RbCrSe2O8 (P-3, No. 147), constrained to the RbCrS2O8 lattice / PBEsol / magnetization M: 0.25 μ_B/atom